Simulation summary

Task: estimate the PBE+U result for monoclinic Co2WReO8 in P2 (remark: doubtful).
Answer: density of states within about 0.4 eV of the Fermi level 0.227 states/eV per atom, spin polarisation near the Fermi level -82.50 % and largest spin moment on one atom 2.605 μB

Task: estimate the DFT-PBEsol result for MgIr4O8 in R3m.
Answer: density of states within about 0.4 eV of the Fermi level 0.585 states/eV per atom

Q: What does vdW-DF-C09 give for tetragonal Pb2MnCdO4 in P4/mmm?
A: The density of states within about 0.4 eV of the Fermi level is 0.127 states/eV per atom and the largest spin moment on one atom is 2.566 μB.

Task: estimate the DFT (r2SCAN) result for monoclinic HfTaN in Pm.
Answer: density of states within about 0.4 eV of the Fermi level 0.313 states/eV per atom

Q: What does DFT-PBE give for tetragonal Ba3Ru2O7 in I4/mmm?
A: The density of states within about 0.4 eV of the Fermi level is 0.410 states/eV per atom, the spin polarisation near the Fermi level is -25.33 % and the largest spin moment on one atom is 1.131 μB.

Q: What does DFT (r2SCAN) give for monoclinic NbWHf2O8 in Pm (in the unit cell of NbWTi2O8)?
A: The density of states within about 0.4 eV of the Fermi level is 0.272 states/eV per atom.

Q: What does MS2 give for trigonal PbGe2SnTe5 in P3m1 (P3m1 chemical order, 20% hetero-pairs)?
A: The density of states within about 0.4 eV of the Fermi level is 0.456 states/eV per atom.

Task: estimate the DFT (r2SCAN) result for hexagonal KCo2In9 in P6/mmm (+3% biaxial strain parallel to (10-10), zero out-of-plane strain).
Answer: density of states within about 0.4 eV of the Fermi level 0.370 states/eV per atom, energy relative to the unstrained cell 15.25 meV/atom and mean in-plane stress, positive in tension 3.248 GPa

Task: estimate the PBE+D3(BJ) result for trigonal VSeTe in P-3m1 (P-3m1 chemical order, 10% hetero-pairs).
Answer: density of states within about 0.4 eV of the Fermi level 0.513 states/eV per atom, spin polarisation near the Fermi level -21.39 %, largest spin moment on one atom 0.857 μB and energy relative to the P-6m2 order with 30% unlike pairs -17.62 meV/atom

Q: What does DFT (r2SCAN) give for monoclinic RuCuAl4 in P21/m (under uniaxial strain of +1.5% in the [001] direction)?
A: The density of states within about 0.4 eV of the Fermi level is 0.387 states/eV per atom.

Task: estimate the vdW-DF2 result for BaSnN3 in Imma (on the lattice of BaSnO3).
Answer: density of states within about 0.4 eV of the Fermi level 1.036 states/eV per atom

Task: estimate the DFT (LDA) result for tetragonal VMo4Si10 in I4/mmm (P = 5 GPa).
Answer: density of states within about 0.4 eV of the Fermi level 0.202 states/eV per atom

Q: What does DFT (r2SCAN) give for orthorhombic cobalt disilicide in Cmce?
A: The density of states within about 0.4 eV of the Fermi level is 0.267 states/eV per atom.

Q: What does DFT-PBE give for Al3O4 in Fd-3m (remark: doubtful)?
A: The density of states within about 0.4 eV of the Fermi level is 0.234 states/eV per atom.

Q: What does DFT-PBE give for orthorhombic La-123 (under uniaxial strain of -2% in the [001] direction) (remark: doubtful)?
A: The density of states within about 0.4 eV of the Fermi level is 0.388 states/eV per atom.

Task: estimate the DFT-PBEsol result for orthorhombic FeNi2 in Cmmm.
Answer: density of states within about 0.4 eV of the Fermi level 0.899 states/eV per atom, spin polarisation near the Fermi level -54.83 %, largest spin moment on one atom 2.667 μB and energy relative to the I4/mmm order -16.59 meV/atom

Q: What does DFT (r2SCAN) give for monoclinic niobium dioxide in C2/m?
A: The density of states within about 0.4 eV of the Fermi level is 0.256 states/eV per atom.

Q: What does DFT-PBE give for monoclinic HfNbSi2O8 in P2 (under uniaxial strain of -2.4% in the [100] direction) (remark: doubtful: the average over energy may be far from the value at the Fermi level itself, and can even change the other way)?
A: The density of states within about 0.4 eV of the Fermi level is 0.308 states/eV per atom.

Task: estimate the DFT-PBEsol result for tetragonal BaMnZn2 in P4/mmm (non-spin-polarized).
Answer: density of states within about 0.4 eV of the Fermi level 1.501 states/eV per atom and energy relative to the ferromagnetic start 937.4 meV per Mn atom

Task: estimate the DFT (LDA) result for AuAlS2 in P4/mmm (+1% biaxial strain in the (010) plane, other dimensions held).
Answer: density of states within about 0.4 eV of the Fermi level 0.336 states/eV per atom

Q: What does DFT (r2SCAN) give for TiNbO4 in Pmma (-2.25% uniaxial strain along [010], other dimensions held) (remark: doubtful: the average over energy may be far from the value at the Fermi level itself, and can even change the other way)?
A: The density of states within about 0.4 eV of the Fermi level is 0.592 states/eV per atom.

Task: estimate the DFT-PBE result for In3Ag5O4 in C2/m (remark: doubtful: the average over energy may be far from the value at the Fermi level itself, and can even change the other way).
Answer: density of states within about 0.4 eV of the Fermi level 0.197 states/eV per atom

Q: What does BLYP give for rhombohedral HfTi6C7 in R-3m?
A: The density of states within about 0.4 eV of the Fermi level is 0.161 states/eV per atom.

Q: What does DFT-PBE give for trigonal Hf3TiAl2C2 in P-3m1?
A: The density of states within about 0.4 eV of the Fermi level is 0.351 states/eV per atom.

Q: What does DFT-PBEsol give for tetragonal In6BP5As2 in I4mm?
A: The density of states within about 0.4 eV of the Fermi level is 0.355 states/eV per atom.

Task: estimate the LAK result for hexagonal HfTi3AlN3 in P-6m2.
Answer: density of states within about 0.4 eV of the Fermi level 0.277 states/eV per atom

Q: What does DFT (LDA) give for trigonal Al8NAs4Sb3 in P3m1 (P = 1 GPa)?
A: The density of states within about 0.4 eV of the Fermi level is 0.085 states/eV per atom.

Q: What does DFT (LDA) give for hexagonal CSi5 in P-6m2 ((0001) plane strained biaxially by +1%)?
A: The density of states within about 0.4 eV of the Fermi level is 0.125 states/eV per atom.

Q: What does LAK give for orthorhombic WMo3N4 in Pmm2?
A: The density of states within about 0.4 eV of the Fermi level is 0.528 states/eV per atom.

Q: What does GFN1-xTB (tight binding) give for trigonal TiMoS2Se2 in P3m1 (under uniaxial strain of +1.5% in the [11-20] direction) (remark: doubtful: it relaxed to a cell whose proportions differ from the given one's by over 8%)?
A: The density of states within about 0.4 eV of the Fermi level is 0.464 states/eV per atom, the energy relative to the unstrained cell is 1.538 meV/atom and the uniaxial stress, positive in tension is 1.560 GPa.

Q: What does WC give for orthorhombic HfW2TiO8 in Cmmm?
A: The density of states within about 0.4 eV of the Fermi level is 0.399 states/eV per atom.

Task: estimate the PBEsol+D3(BJ) result for orthorhombic BaLaAu10 in Pmmm.
Answer: density of states within about 0.4 eV of the Fermi level 0.424 states/eV per atom